Computed values

Q: What does PBEsol give for PtNi3Se6 in R3?
A: The C33 is 125.3 GPa, the C44 is 38.42 GPa, the Voigt-Reuss-Hill Poisson ratio ν_VRH is 0.359, the longitudinal wave velocity of the polycrystalline aggregate is 4.518 km/s, the vt (polycrystal) is 2.118 km/s and the Debye temperature (elastic) is 273.0 K.

Q: What does HSE06 give for MnOsSi₄ in P4/mmm?
A: The C33 is 489.0 GPa, the C44 is 129.0 GPa, the Voigt-Reuss-Hill Poisson ratio ν_VRH is 0.215, the longitudinal wave velocity of the polycrystalline aggregate is 7.396 km/s, the vt (polycrystal) is 4.456 km/s and the Debye temperature (elastic) is 615.5 K.

Task: estimate the PBEsol result for Ti₅Ni₃ in P4/mmm.
Answer: C33 175.2 GPa, C44 73.13 GPa, Voigt-Reuss-Hill Poisson ratio ν_VRH 0.359, longitudinal wave velocity of the polycrystalline aggregate 5.948 km/s, vt (polycrystal) 2.791 km/s and Debye temperature (elastic) 388.9 K

Q: What does PBEsol give for Al6WO12 in R-3?
A: The C33 is 360.4 GPa, the C44 is 145.2 GPa, the Voigt-Reuss-Hill Poisson ratio ν_VRH is 0.279, the longitudinal wave velocity of the polycrystalline aggregate is 8.635 km/s, the vt (polycrystal) is 4.779 km/s and the Debye temperature (elastic) is 759.5 K.